1. cubic CaCr3O4 in Pm-3n: derived from the RPA on the spins' coupling (on r²SCAN+U's orbitals) lead of the best antiparallel order over parallel spins by the RPA 354 meV per magnetic atom
2. CuNb2O6 in Pbcn: derived from the RPA on the spins' coupling (on r²SCAN+U's orbitals) (remark: too small to rank the orders) lead of the best antiparallel order over parallel spins by the RPA 2 meV per magnetic atom
3. NiCo5O12 in C2/m: derived from the RPA on the spins' coupling (on r²SCAN+U's orbitals) lead of the best antiparallel order over parallel spins by the RPA 55 meV per magnetic atom
4. trigonal Fe2ScF9 in P-3m1: derived from the RPA on the spins' coupling (on r²SCAN+U's orbitals) lead of the best antiparallel order over parallel spins by the RPA 54 meV per magnetic atom
5. monoclinic Li2GaMoO4 in P2/c: derived from the RPA on the spins' coupling (on r²SCAN+U's orbitals) lead of the best antiparallel order over parallel spins by the RPA 902 meV per magnetic atom
6. tetragonal CrO (chromium(II) oxide) in P42/mmc: derived from the RPA on the spins' coupling (on r²SCAN+U's orbitals) lead of the best antiparallel order over parallel spins by the RPA 289 meV per magnetic atom
7. Al2Mo4O9 in P-3c1: derived from the RPA on the spins' coupling (on r²SCAN+U's orbitals) lead of the best antiparallel order over parallel spins by the RPA 660 meV per magnetic atom
8. CrXeF6 in P21/c: derived from the RPA on the spins' coupling (on r²SCAN+U's orbitals) (remark: too small to rank the orders) lead of the best antiparallel order over parallel spins by the RPA 2 meV per magnetic atom
9. monoclinic LaNdMn2As2Te2 in P21/m: derived from the RPA on the spins' coupling (on r²SCAN+U's orbitals) lead of the best antiparallel order over parallel spins by the RPA 266 meV per magnetic atom
10. rhombohedral MnFe2O4 (manganese ferrite) in R-3m: derived from the RPA on the spins' coupling (on r²SCAN+U's orbitals) lead of the best antiparallel order over parallel spins by the RPA 315 meV per magnetic atom
11. rhombohedral lanthanum chromite: derived from the RPA on the spins' coupling (on r²SCAN+U's orbitals) lead of the best antiparallel order over parallel spins by the RPA 69 meV per magnetic atom
12. monoclinic La2Cu(SeO3)4 in P21/c: derived from the RPA on the spins' coupling (on r²SCAN+U's orbitals) (remark: too small to rank the orders) lead of the best antiparallel order over parallel spins by the RPA 0.0 meV per magnetic atom